Crystal & Space group & Case & Functional & Remark & Formation energy [eV/atom] & expt. \\
\hline
MgGeO$_{3}$ & P4mm & - & DFT (LDA) & doubtful: it includes the strain energy of another functional's geometry & -2.18 & MgGeO3 (phase not stated): formation enthalpy -1208.3 kJ/mol (298 K) \\
Mo$_{2}$WSe$_{2}$Te$_{4}$ & P3m1 & - & rev-vdW-DF2 & - & -0.32 & - \\
PbBa$_{2}$S$_{3}$ & P$\bar{3}$m1 & - & DFT-PBEsol & - & -1.60 & - \\
PtGe$_{6}$S$_{2}$Se$_{5}$ & C2/m & - & DFT-PBEsol & - & -0.22 & - \\
In$_{2}$ScB$_{2}$N$_{5}$ & R3m & - & DFT-PBEsol & - & -0.24 & - \\
PbTaCa$_{2}$O$_{6}$ & R3 & - & DFT-PBEsol & - & -2.54 & - \\
CdLaPTe & R$\bar{3}$m & - & SevenNet-0 (machine-learned potential) & - & -0.94 & - \\
Li$_{5}$SbO$_{4}$ & C2/m & - & DFT-r2SCAN & - & -1.78 & - \\
Bi$_{2}$SnHg & Pm$\bar{3}$m & - & DFT-HSE06 & doubtful: it includes the strain energy of another functional's geometry & 0.16 & - \\
FeTlZn$_{3}$O$_{6}$ & R3m & - & DFT (LDA) & doubtful: it includes the strain energy of another functional's geometry & -1.48 & - \\
Ag2HfBr5I & I4mm & - & SCAN & doubtful: it includes the strain energy of another functional's geometry & -0.99 & - \\
Co$_{3}$VGe$_{3}$Si & R3 & - & DFT-r2SCAN & doubtful: it includes the strain energy of another functional's geometry & -0.08 & - \\
ZrNbLa$_{4}$O$_{10}$ & Amm2 & - & rMS-RPBEl & doubtful: it includes the strain energy of another functional's geometry & -3.11 & - \\
Ga$_{2}$TeSe$_{2}$ & P1 & - & DFT-r2SCAN & - & -0.59 & - \\
Al$_{3}$Ga$_{3}$In$_{2}$As$_{8}$ & P3m1 & P3m1 order with 20% unlike pairs & DFT-PBEsol & - & -0.30 & - \\
CrBaO$_{4}$ & I4$_{1}$/a & - & DFT-r2SCAN & - & -2.50 & CrBaO4 (Pnma): formation enthalpy -1428 kJ/mol (298 K) \\
GaBN$_{2}$ & P3m1 & - & PET-MAD-S 1.6 (machine-learned potential) & - & -0.59 & - \\
Ta2Co2AlAs & Ama2 & - & DFT-PBEsol & - & -0.48 & - \\
AlInSc$_{2}$N$_{4}$ & P4mm & - & DFT-r2SCAN & - & -1.33 & - \\
Mo$_{4}$V$_{9}$ & R$\bar{3}$m & - & DFT-HSE06 & doubtful: it includes the strain energy of another functional's geometry & 0.01 & - \\
TaAlO$_{4}$ & Cmcm & - & DFT-PBEsol & - & -2.77 & - \\
Cd$_{2}$TaTi$_{3}$C$_{2}$ & P3m1 & - & PET-MAD-S 1.6 (machine-learned potential) & - & -0.61 & - \\
ZnAuCa & Pnma & - & DFT-r2SCAN & - & -0.66 & - \\
Ga$_{2}$Se$_{3}$S$_{2}$ & Cm & - & rev-vdW-DF2 & - & -0.39 & - \\